| Formula | Symmetry | Theory | Formation enthalpy [eV/atom] |
|---|---|---|---|
| As2 Ni3 Sc1 | #12 | r²SCAN | -0.7 |